Simulation summary

crystal; symmetry; case; method; remark; result
tetragonal rutile O2Sn; -; O vacancy, net charge +2 e; HSE06 (partly with r2SCAN force constants) + T-matrix; "not checked against measurements; the defect's scattering is probably a little low; a charged defect's resonance can depend on the cell's size; a lower structure may have been missed; this charge state may not be the stable one"; frequency of the lowest phonon-scattering resonance, sharp or broad, determined from scattering phase shifts 3.5 THz
Ag diffusion in bulk Cu; -; -; RPBE; the same calculation in r2SCAN missed its lab check; diffusion barrier of the Ag_CuV_Cu pair 0.69 eV
MgO; Fm-3m; P on O's site, neutral, 1 unpaired electron; HSE06 (partly with r2SCAN force constants) + T-matrix; "not checked against measurements; leaves out scattering by the defect's spin or reorientation; the change in the bonds probably reaches beyond the atoms calculated"; frequency of the lowest phonon-scattering resonance, sharp or broad, determined from scattering phase shifts 5.8 THz
near-interface N dangling bond with mixed back bonds (two Si, one Al) for Si3N4 on polar-oriented Al0.25Ga0.75N; -; 1.2 Å into the amorphous Si3N4 from interface 1, the metal face, (0001), of Al0.25Ga0.75N against Si3N4, total charge 0, reaction: N-H → bare N + H on a nearby anion; HISS; "one path at one site in one model; not checked against measurements"; "Ea,fwd 1.03 eV; reverse energy barrier 1.02 eV; reaction energy, ΔE 0.01 eV"
monoclinic HfO2; P21/c; defect pair of In on the Hf site and La on the Hf site, charge -1, spin 1/2, about C1 symmetry, nucleus: La with 7 O at 2.24 to 2.48 Å, part of the defect, 4.42 Å from the atom with the most spin; DD-PBE0 on HSE06 geometries; "this charge is never the stable one; the isotropic part lacks core polarization"; "A_iso(¹³⁹La) 139 MHz; b(¹³⁹La) (A∥ = a_iso + 2b) 36.7 MHz"
hydroxylated α-cristobalite SiO2(101) (4.9 OH/nm², single silanols); -; "etch step (*O)3SiF + H2O(g) → (*O)2SiF(OH) + *OH (H2O breaking the Si-O back bond; biaxially strained by +2%), periodic slab with a lateral area of 1.70 nm²"; r2SCAN+rVV10; -; change in outward dipole moment per cell from the initial surface to the adsorbed products 0.20 e Å
t-PbZr0.5Ti0.5O3(001) (space group P4mm) between Ir-terminated IrAl(001) electrodes in short circuit; -; 16 cation planes thick, ending in (Zr,Ti)O2 below and PbO above, ordered alloy, CsCl-type IrAl strained to fit the film, abrupt single-domain model, at the bottom electrode; PBEsol on r2SCAN+rVV10 geometries; "the same calculation in r2SCAN+rVV10 missed its lab check; the electrode is strained by up to 5.7%; sensitive to the k-mesh; carriers spilled into the film in r2SCAN+rVV10, so barriers and fields reflect a pinned band edge, not the interface; includes any change in the interface's bonding"; n-type Schottky barrier for P away from the electrode relative to P toward it 1.28 eV
loss of one Cl atom from adsorbed RhCl3 to the Rh(111) surface, leaving RhCl2* and Cl*, at a CO precoverage of 9.9 per nm²; -; simulation cell of 1.01 nm² in the surface plane; RPBE//rev-vdW-DF2; "the clean surface's value is doubtful; the top lies below the separated reactants or products"; transition-state destabilisation relative to the clean surface, both energies referenced to the gas (positive = less stable) 4.00 eV
amorphous form of AlOF; -; ligand transfer F* + NbCl5 → Cl* + NbFCl4, which hands Cl to a top Al atom (originally bonded to 4 F and 2 O), lateral cell area of 1.39 nm²; r2SCAN+rVV10; "one site of one small amorphous model; the starting site has a lower form"; Cl-Al distance of the newly formed bond in the product 2.60 Å
protolysis reaction IrF6(g) + (CH3)2NNH2(g) → Ir(CH3N(CH3)NH)F5(g) + HF(g); -; -; r2SCAN-D4//ωB97X-D3(BJ); "the same calculation in ωB97M-V missed its lab check on activation energies; strong spin-orbit coupling is left out"; transition-state enthalpy relative to the free reactants at 298 K for the quartet pathway -45.2 kJ mol⁻¹
lone zirconium atom on a free-standing one-layer 1H-WS2 membrane with a small pore of two neighbouring missing S columns; -; -; HSE06+rVV10 on r2SCAN+rVV10 geometries; "not checked against measurements; a trap on the path costs more to leave; leaving the opening costs more"; penetration barrier through the sheet from the landing site 3.42 eV
F⁻-induced Si–O bond scission in the SiO2 model cluster Si(OH)2F-OSiH3 in water; -; no additional explicit H2O molecules, 1 mol/L etchant, associative route; PBE0-D3(BJ)/SMD//B3LYP-D4; "this method missed its lab check; with so few waters the separated reactants lie too high, so the etchant seems too reactive"; "ΔG of the reactant complex vs. separated reactants (25 °C) -56.1 kJ mol⁻¹; activation free energy from the separated reactants to the first transition state (Si–F bond formation) at 25 °C -29.4 kJ mol⁻¹; free energy ΔG of the reaction intermediate referenced to infinitely separated reactants (adduct, 25 °C) -75.5 kJ mol⁻¹; relative free energy of TS2 at 25 °C (Si-O cleavage, separated reactants taken as zero) -10.3 kJ mol⁻¹; Gibbs free energy change from the separated reactants to the product complex at 25 °C -46.3 kJ mol⁻¹"
hexagonal La2O3; P-3m1; Co on La's site, net spin 3 μB at charge -1 and 2 μB at charge -2, in a metastable form at charge -2; DD-r2SCAN; "it has rearranged away from the named sites; the host also self-traps holes; such values missed their lab check"; vertical photoluminescence energy for hole capture at charge -2 3.10 eV
bare In0.5Ga0.5As(110); -; "surface As atom (bonded to H, 2 Ga and In; 0.6 Å below the adsorbate-free surface's top heavy atom) beside reacted HBr (split into Br (on In) and H (on As)), coverage 0.69 per nm²"; HSE06 ΔSCF on r2SCAN+rVV10 geometries; "its lab check passed, but had no case like this; the alloy is an ordered stand-in; its calibration, in a metal, may not carry over; other products may be lower"; As 3d5/2 BE (vs. E_vac of the adsorbate-free surface, one-point calibration to experiment) 46.26 eV
TaF5* → TaF4* + F* on Cl-precovered, Si-terminated TaSi2(10-12) (7.9 Cl/nm²); -; simulation cell of 1.53 nm² in the surface plane; optB88-vdW//rev-vdW-DF2; "the same calculation in rev-vdW-DF2 missed its lab check on clean surfaces' barriers; the surface itself rearranges; the layer rearranges into a lower form than its reference; counts from the reactant's rearranged layer; the top may be too high, as its layer is in a higher form than the reactant's; may include a further rebuilding of the surface"; forward activation barrier from the adsorbed reactant 1.74 eV
AlN; -; defect pair of Ga on the Al site and O on the N site, charge 0, spin 1/2, about Cs symmetry, nucleus: Al with 4 N at 1.87 to 1.90 Å, 3.09 Å from the atom with the most spin, mean of 2 alike; PBEsol on HSE06 geometries; "this charge is never the stable one; the isotropic part lacks core polarization"; "isotropic ²⁷Al HFCC 22.3 MHz; ²⁷Al dipolar hyperfine coupling b (A∥ = a_iso + 2b) 0.94 MHz"
loss of one H atom from adsorbed CH3CH(CH3)NH2 to the surface, forming CH3CH(CH3)NH* and H*, on Al-terminated Ni2Al3(10-11); -; -; harmonic transition-state theory on RPBE//rev-vdW-DF2; -; "log₁₀ of the forward rate constant kf (s⁻¹) at 200 °C 5.8; log₁₀ of the forward rate constant kf (s⁻¹) at 300 °C 7.1; log₁₀ of the forward rate constant kf (s⁻¹) at 400 °C 8.0; common logarithm of the rate constant of the back reaction in s⁻¹ per site, at 300 °C and unit coverages -1.4; log10 γ at 300 °C, γ = reaction probability per gas-surface collision -4.4"
(001)-oriented SrVO3/P4mm-PbZr0.5Ti0.5O3/SrVO3 heterostructure with SrO-terminated electrodes under short-circuit boundary conditions; -; 17 cation layers thick, (Zr,Ti)O2-terminated, ordered alloy, cubic perovskite SrVO3 electrodes strained to the film, abrupt single-domain model; LDA on r2SCAN+rVV10 geometries; "the same calculation in HSE06 missed its lab check; sensitive to spin; carriers spilled into the film in r2SCAN+rVV10, so barriers and fields reflect a pinned band edge, not the interface"; "electron barrier height for polarization directed away from the interface 1.31 eV; Φn (P pointing toward the interface) -0.34 eV; φBp at the interface where P points from the electrode into the film 1.06 eV; hole barrier Φh at the interface with positive bound polarization charge 2.71 eV"
GaN; -; defect pair of In on the Ga site and Mg on the Ga site, charge -1, Cs symmetry, local vibrational mode: the 2nd highest of 3, in a phonon gap; PBEsol at r2SCAN's lattice; its lab check passed, but had no case like this; harmonic wavenumber ν̃ 357 cm^-1
Ge(111), with one H on each top Ge atom; -; ordered monolayer of the alkene C8H8 (Ge-H* + R-CH=CH2 → Ge-CH2CH2R*, R = phenyl); r2SCAN+rVV10 on rev-vdW-DF2 geometries; "not checked against measurements; a small difference, which magnifies errors"; energy change per molecule added on taking the packing density from 3.61 to 4.81 per nm² (negative if energy is released) -1.2 eV
a-In-Zn-O (cation ratio In:Zn = 1:1); -; "Zn atom (bonded to 5 O and 1 H; to 5 O without the defect; 2.13 Å from the defect) at interstitial H (charge -1; as H on metal; nearest metals Zn at 1.7 Å, Zn at 1.7 Å, Zn at 2.1 Å, In at 3.4 Å and Zn at 3.5 Å)"; LAK on r2SCAN geometries; "such values missed their lab check; a learned potential made the glass; usually not the lowest form at this charge; includes a lasting rearrangement of the glass"; electric quadrupole interaction constant C_Q(⁶⁷Zn) 28.2 MHz
rutile TiO2; P42/mnm; Ru on Ti's site, charge +2, spin 1, about C2 symmetry, nucleus: O with 1 Ru at 1.84 Å and 2 Ti at 2.12 to 2.13 Å, 1.84 Å from the atom with the most spin, mean of 2 alike; HSE06; -; "¹⁷O principal hyperfine coupling constant (smallest in magnitude) 3.70 MHz; ¹⁷O principal hyperfine coupling constant (middle by magnitude) 17.2 MHz; ¹⁷O HFC principal value Aii (greatest in magnitude) -21.9 MHz; core contribution to the ¹⁷O Fermi contact term 2.11 MHz"
the gas-phase dissociative ionization e⁻ + MnCp(CO)2(NCMe) → Mn(CO)2(NCMe)⁺ (rearranged) + Cp + 2 e⁻; -; NCMe: acetonitrile; ωB97M-V//ωB97X-D3(BJ); "not checked against measurements; the double hybrid and the other functionals disagree"; thermodynamic threshold (T = 0 K) 9.02 eV
orthorhombic Al2Ti; Cmmm; Ti randomly substituted for Al, defect site fraction 6.2/100 overall, 9% on Al sites, spin-polarized with FM initial guess; PBEsol; relaxed without spin; "atomic RMSD from ideal lattice sites 0.04 Å; largest principal strain against the perfect crystal at equal volume, in any cell, uncertain by up to 2 points 0.8 %"